Calculated properties

polar orthorhombic (Pca21) ZrO2 with Lu on 6.25% of the cation sites and compensating vacancies on 1.56% of the O sites, stress-free, one quasi-random Zr30Lu2O63 cell
functional: r2SCAN+rVV10
mean static dielectric constant at fixed strain: 24.9
static dielectric constant for E ∥ a (long axis), clamped cell: 21.0
ε_22(0), electronic plus ionic, at fixed strain: 26.1
low-frequency dielectric constant along [001], the polar axis, at constant strain: 27.5

BaSnO₃ perovskite, (001) film, -3% epitaxial strain, I4/mcm phase, pseudocubic a ≤ b, monodomain, at constant strain and T = 0 K
functional: PBEsol
remark: not checked against measurements
mean zero-frequency dielectric permittivity ε(0): 18.2
static out-of-plane permittivity: 23.5
static dielectric constant ε_0 in the a direction: 15.6
static permittivity ε_b: 15.6
total (ionic + electronic) dielectric constant in the c direction: 23.5

polar orthorhombic (Pca21) Hf0.5Zr0.5O2 with Ge on 3.12% of the cation sites, stress-free, one quasi-random Zr16Hf15GeO64 cell
functional: r2SCAN
mean static dielectric constant at fixed strain: 24.1
static dielectric constant for E ∥ a (long axis), clamped cell: 20.3
ε_22(0), electronic plus ionic, at fixed strain: 26.4
low-frequency dielectric constant along [001], the polar axis, at constant strain: 25.5

polar orthorhombic (Pca21) Hf0.5Zr0.5O2 with N on 6.25% of the anion sites and compensating vacancies on 3.12% of the O sites, stress-free, one quasi-random Hf16Zr16O58N4 cell
functional: r2SCAN
mean static dielectric constant at fixed strain: 27.6
static dielectric constant for E ∥ a (long axis), clamped cell: 21.8
ε_22(0), electronic plus ionic, at fixed strain: 27.8
low-frequency dielectric constant along [001], the polar axis, at constant strain: 33.1